Simulation summary

an N vacancy near the interface of amorphous Al2O3 on amorphous Si3N4, 1.8 Å into the amorphous Si3N4 from interface 2, at a site bonded to 3 Si
functional: r²SCAN
remark: one site in one model; the same calculation in HSE06 missed its lab check
+1/0 CTL referenced to the VBM of amorphous Si₃N₄: 2.12 eV
0/-1 CTL referenced to the VBM of amorphous Si₃N₄: 2.35 eV

amorphous indium gallium zinc oxide with an atomic ratio of In:Ga:Zn = 1:4:1, Ga atom (bonded to 3 O and 1 H; to 4 O without the defect; 1.80 Å from the defect) at an O vacancy holding one H (charge +1; as H on metal; the missing O was bonded to 2 Ga and 1 Zn; nearest metals Ga at 1.9 Å, Ga at 1.9 Å, Zn at 2.3 Å, Zn at 3.6 Å and Zn at 3.7 Å)
functional: LAK on r2SCAN geometries
remark: such values missed their lab check; a learned potential made the glass
⁷¹Ga quadrupole coupling constant (C_Q): -27.4 MHz

GaSb (F-43m) with Bi on 3.12% of the Sb sites (5.5×10²⁰ cm⁻³), periodic array of neutral dopants, at the undoped r2SCAN+rVV10 lattice, no spin-orbit coupling
functional: LAK on r2SCAN geometries
remark: not checked against measurements
CB group velocity divided by that of the pristine host, corrected for supercell folding and taken at the level one electron per impurity atom would reach: 1.01
Bloch character of the unfolded conduction band at the filling level for one electron per dopant atom: 99 %
site-projected CB weight on Bi (at the filling level for 1 electron/dopant): 1.8 %
projection of the pristine host conduction band onto the atom the dopant replaces, at the Fermi energy assuming one electron per dopant: 1.6 %

silicon substituted for iridium at the coincidence interface of IrAl(110) and oxygen-terminated alpha-quartz SiO₂(0001), solute coverage 1 atom per 1.27 nm², 10:6 coincidence cell, 0° rotation, SiO₂ strained 1.4% and -0.6%
functional: r²SCAN
remark: not checked against measurements; an idealized interface, with no sites tried inside the SiO2; the partner has distorted; the host has moments that may be an artifact; a lower, rearranged form isn't counted; the conductor would break within itself first; the fracture surfaces are metastable; the bare oxygen-rich face may have a lower form
fracture-surface segregation energy of a substitutional solute relative to bulk IrAl, solute on the IrAl side (negative if bound): -4.93 eV

monoclinic hafnia, Nb_Hf–La_Hf complex, charge -1, spin 1/2, about C1 symmetry, nucleus: Hf with 7 O at 2.04 to 2.25 Å, 3.51 Å from the atom with the most spin
functional: HSE06
remark: hardly checked against measurements for such a metal; the isotropic part lacks core polarization
isotropic hyperfine coupling constant of ¹⁷⁷Hf: 6.34 MHz
¹⁷⁷Hf dipolar HFC A_dip (A∥ = A_iso + 2A_dip): 0.26 MHz

cubic ordered Mg₀.₇₅Cd₀.₂₅Te in P4̄3m, cubic, Bi_Te, ordered alloy
functional: r2SCAN+rVV10 with HSE06 band edges
remark: this method missed its lab check on levels
zero-phonon line energy E_ZPL for capture of an electron by the defect with charge 0: 1.55 eV
reorganisation energy λ for electron capture by a centre of charge 0: 0.39 eV
mean phonon energy ħω for electron capture at q = 0: 24 meV
Huang–Rhys factor (lower bound) for electron capture in the 0 charge state: 16.3
classical CC-diagram barrier to nonradiative electron trapping by a defect of charge 0: 0.85 eV
luminescence band width at 300 K for capture of an electron by the defect with charge 0: 0.35 eV

orthorhombic molybdenum mononitride in Pnma, orthorhombic, vacancy-assisted Os migration, replacing molybdenum, paired with a molybdenum vacancy, with b < c < a
functional: optB86b-vdW on r2SCAN geometries
remark: the same calculation in r2SCAN missed its lab check; the perfect host can distort, which makes this less sure
diffusion activation energy at constant vacancy concentration: 2.78 eV

gaseous BH2(OEt), name: ethoxyborane
functional: binary-encounter-Bethe (BEB) theory on G0W0 levels//ωB97X-D3(BJ)
remark: not checked against measurements
σ_ion (total, electron impact, 12 eV): 0.0396 Å²
σ_ion (total, electron impact, 15 eV): 0.749 Å²
σ_ion (total, electron impact, 20 eV): 2.85 Å²
σ_ion (total, electron impact, 30 eV): 6.19 Å²
σ_ion (total, electron impact, 50 eV): 9.06 Å²
σ_ion (total, electron impact, 70 eV): 9.77 Å²

rutile GeO2 in P42/mnm, Cd on Ge's site, net spin 2 μB at charge 0 and 1 μB at charge -1
functional: HSE06
remark: from an extrapolated curve; such barriers missed their lab check, and real ones can be far lower
classical barrier to electron trapping by the defect in charge state 0, from configuration-coordinate curves: 1.75 eV
ΔEb for hole capture, q = -1 (classical, from potential energy curves along the configuration coordinate): 0.00 eV

α-Al2O3 in R-3c, Si on Al's site next to Y on Al's site, charge -1, atom: O with 2 Al at 1.73 to 1.74 Å and 1 Y at 2.15 Å, 2.1 Å from the defect
functional: PBEsol ΔSCF on r2SCAN geometries
remark: such values missed their lab check
O 1s core-level binding energy shift from the defect-free crystal: -2.10 eV

ordered Hf₀.₅Zr₀.₅O₂ in Pc, monoclinic, Ti_Hf–N_O complex, polar orthorhombic phase, Hf and Zr in alternate (001) planes, charge 0, spin 1/2, on the O site with 2 Hf and 1 Zr at a mean 2.11 Å, about C1 symmetry, nucleus: O with 2 Zr at 2.03 to 2.15 Å and 1 Hf at 2.14 Å, 2.88 Å from the atom with the most spin
functional: HSE06
remark: this charge is never the stable one
¹⁷O A-tensor eigenvalue of smallest magnitude: -3.71 MHz
intermediate-magnitude principal value of the ¹⁷O hyperfine tensor: -3.79 MHz
¹⁷O principal hyperfine coupling constant (largest in magnitude): -12.9 MHz
A_iso^core(¹⁷O): 2.30 MHz

zinc-blende ZnS, diffusion of interstitial Ag, path: the lowest for long-range travel, charge +1
functional: HSE06
remark: an unconfirmed saddle; not checked against measurements
diffusion energy barrier: 0.26 eV